1. hcp Al (P63/mmc): rVV10 (remark: without LO-TO splitting) highest zone-center phonon 310 cm-1